compound; case; method; remark; result
conversion of Ru(acac)2(CO)2* to co-adsorbed Ru(acac)(CO)2* and acac* on Ru(0001) covered beforehand with 5.7 NH per nm²; 1.59 nm² cell, acac: acetylacetonate; harmonic transition-state theory on r2SCAN+rVV10//rev-vdW-DF2; "the same calculation in rev-vdW-DF2 missed its lab check on clean surfaces' barriers; DFT didn't follow the whole path; may be too fast, as any rise to the separated fragments isn't counted"; "log10 k_fwd (s⁻¹) at 200 °C 3.8; log10 k_fwd (s⁻¹) at 300 °C 5.6; log10 k_fwd (s⁻¹) at 400 °C 6.9"
elementary step *Rh(CH3C(O)CHC(CH2)O)(acac) → *Rh(acac) + *CH3C(O)CHC(CH2)O over Rh(100); acac: acetylacetonate; harmonic transition-state theory on RPBE//rev-vdW-DF2; DFT didn't follow the whole path; "log10 k_fwd (s⁻¹) at 200 °C 0.0; log10 k_fwd (s⁻¹) at 300 °C 2.4; log10 k_fwd (s⁻¹) at 400 °C 4.1; log10 of the site-normalized backward rate constant in s⁻¹ at unit coverages, 300 °C 1.8"
SiF2I(ads) → SiFI(ads) + F(ads) on Ti5Si3(0001) with mixed Si/Ti termination; -; harmonic transition-state theory on rev-vdW-DF2; "this method missed its lab check on barriers; the program warned about an electronic state; the barrier may be too low, as DFT didn't follow the whole path"; "log10 k_fwd (s⁻¹) at 200 °C 7.6; log10 k_fwd (s⁻¹) at 300 °C 8.6; log10 k_fwd (s⁻¹) at 400 °C 9.2; log10 of the site-normalized backward rate constant in s⁻¹ at unit coverages, 300 °C -0.8"
surface reaction Ir(CH2CHCH2)2_ads → Ir(CH2CHCH2)(CH2CHCH)_ads + H_ads on single-crystal Ir(111); -; harmonic transition-state theory on optB88-vdW//rev-vdW-DF2; the same calculation in rev-vdW-DF2 missed its lab check on barriers; "log10 k_fwd (s⁻¹) at 200 °C 8.4; log10 k_fwd (s⁻¹) at 300 °C 9.2; log10 k_fwd (s⁻¹) at 400 °C 9.7; log10 of the site-normalized backward rate constant in s⁻¹ at unit coverages, 300 °C 5.7"
reaction Ni(tmeda)Cl2* → Ni(tmeda)Cl* + Cl* on Ni/Si-terminated NiSi(111) precovered with 2.6 H per nm²; 1.54 nm² cell, tmeda: tetramethylethylenediamine; harmonic transition-state theory on optB88-vdW//rev-vdW-DF2; "the same calculation in rev-vdW-DF2 missed its lab check on clean surfaces' barriers; an adsorbed state may be short-lived; may be too fast, as any rise to the separated fragments isn't counted"; "log10 k_fwd (s⁻¹) at 200 °C 10.9; log10 k_fwd (s⁻¹) at 300 °C 11.2; log10 k_fwd (s⁻¹) at 400 °C 11.4"
elementary step (CH3)2NNH2* + O* ⟶ CH3N(CH2)NH2* + OH* on O-precovered Mo(110) at 10.7 O per nm²; 1.12 nm² of surface per periodic cell; harmonic transition-state theory on RPBE//rev-vdW-DF2; "the layer rearranges into a higher form than its reference, and a lower one may exist; the layer has a lower arrangement that the search missed; may be too fast, as any rise to the separated fragments isn't counted"; "log10 of the forward rate constant in s⁻¹ at 200 °C, per site at unit coverages -12.2; log10 of the forward rate constant in s⁻¹ at 300 °C, per site at unit coverages -7.9; log10 of the forward rate constant in s⁻¹ at 400 °C, per site at unit coverages -4.8"
SiClI3(ads) → SiClI2(ads) + I(ads) on CoSi2(110) with mixed Co/Si termination; -; harmonic transition-state theory on optB88-vdW//rev-vdW-DF2; the same calculation in rev-vdW-DF2 missed its lab check on barriers; "log10 k_fwd (s⁻¹) at 200 °C 12.2; log10 k_fwd (s⁻¹) at 300 °C 12.4; log10 k_fwd (s⁻¹) at 400 °C 12.5; log10 of the site-normalized backward rate constant in s⁻¹ at unit coverages, 300 °C -0.1; log10 of the reactive sticking coefficient at 300 °C 0.0"
dissociation of adsorbed Ta(NH3)F5 to adsorbed TaF5 and NH3 on N-terminated ε-TaN(10-11); -; harmonic transition-state theory on rev-vdW-DF2; this method missed its lab check on barriers; "log10 k_fwd (s⁻¹) at 200 °C 6.0; log10 k_fwd (s⁻¹) at 300 °C 7.5; log10 k_fwd (s⁻¹) at 400 °C 8.6; log10 of the site-normalized backward rate constant in s⁻¹ at unit coverages, 300 °C 2.5"
reaction Cu(hfac)(vtms)* → Cu(hfac)* + vtms* on Al-terminated θ-CuAl2(001) precovered with 5.5 C2H5 per nm²; 1.83 nm² cell, hfac: hexafluoroacetylacetonate, vtms: vinyltrimethylsilane, SiC5H12; harmonic transition-state theory on rev-vdW-DF2; "this method missed its lab check on clean surfaces' barriers; the surface itself rearranges; it may split as it lands; no saddle was found on the path; may be too fast, as any rise to the separated fragments isn't counted"; "log10 k_fwd (s⁻¹) at 200 °C 1.6; log10 k_fwd (s⁻¹) at 300 °C 3.9; log10 k_fwd (s⁻¹) at 400 °C 5.6"
reaction HI* + O* → OH* + I* on Al/Cu-terminated η2-CuAl(001) (axes b < c < a); -; harmonic transition-state theory on rev-vdW-DF2; this method missed its lab check on barriers; "log10 of the forward rate constant in s⁻¹ at 200 °C, per site at unit coverages 9.7; log10 of the forward rate constant in s⁻¹ at 300 °C, per site at unit coverages 10.3; log10 of the forward rate constant in s⁻¹ at 400 °C, per site at unit coverages 10.7; log10 of the site-normalized backward rate constant in s⁻¹ at unit coverages, 300 °C -2.9"
reaction Zr(CH3)2Cp2* → Zr(CH3)Cp2* + CH3* on Al-terminated D023-ZrAl3(110); -; harmonic transition-state theory on RPBE//rev-vdW-DF2; "the barrier may be too low, as DFT didn't follow the whole path; the barrier may be far too high, as the path may not begin at the reactant's lowest pose; the reactant is unbound in this method, so this means little"; "log10 k_fwd (s⁻¹) at 200 °C 8.3; log10 k_fwd (s⁻¹) at 300 °C 9.2; log10 k_fwd (s⁻¹) at 400 °C 9.8"
reaction Ti(N(CH3)2)2Cl* → Ti(N(CH3)2)Cl* + N(CH3)2* on N/Ti-terminated TiN(100); -; harmonic transition-state theory on RPBE//rev-vdW-DF2; -; "log10 k_fwd (s⁻¹) at 200 °C -2.0; log10 k_fwd (s⁻¹) at 300 °C 0.7; log10 k_fwd (s⁻¹) at 400 °C 2.6; log10 of the site-normalized backward rate constant in s⁻¹ at unit coverages, 300 °C 3.6"
dissociation of adsorbed Al(CH3)2Cl into adsorbed Al(CH3)2 and Cl on the F-covered, Al-terminated RuAl(100) surface (13.0 F nm⁻²); 1.07 nm² of surface per periodic cell; harmonic transition-state theory on optB88-vdW//rev-vdW-DF2; "the same calculation in rev-vdW-DF2 missed its lab check on clean surfaces' barriers; the surface itself rearranges; the layer rearranges into a higher form than its reference, and a lower one may exist; an adsorbed state may be short-lived; may be too fast, as any rise to the separated fragments isn't counted"; "log10 k_fwd (s⁻¹) at 200 °C 7.6; log10 k_fwd (s⁻¹) at 300 °C 8.4; log10 k_fwd (s⁻¹) at 400 °C 9.0"
the reaction HfCpCl3* → Hf(cyclo[CCHCHCHCH])Cl3* + H* on Hf/N-terminated HfN(100); -; harmonic transition-state theory on rev-vdW-DF2; this method missed its lab check on barriers; "log10 k_fwd (s⁻¹) at 200 °C 3.4; log10 k_fwd (s⁻¹) at 300 °C 5.0; log10 k_fwd (s⁻¹) at 400 °C 6.2; log10 of the site-normalized backward rate constant in s⁻¹ at unit coverages, 300 °C -2.6; log10 of the reactive sticking coefficient at 300 °C 0.0"